Crystal & System & Method & Remark & Result \\
\hline
cyclic adsorbate cyclo[C(CHCHO)CHCHCHCH] on a Rh(100) slab & - & r²SCAN+rVV10//rev-vdW-DF2 & the same calculation in rev-vdW-DF2 missed its lab check & E_ads (negative if bound) -5.60 eV; formation energy E_f with respect to gaseous H2O, CH4 and H2 5.83 eV \\
ZnO & Zn-site Cu adjacent to Zn-site Li, charge -1, spin 1/2, about Cs symmetry, nucleus: Cu with 4 O at 1.86 to 2.02 Å, part of the defect and with the most spin & r²SCAN on HSE06 geometries & transition-metal guests' couplings missed their lab check; the orbital term is left out, and may be large & axial hyperfine parameter b of copper-63 (A∥ = a_iso + 2b) 262 MHz \\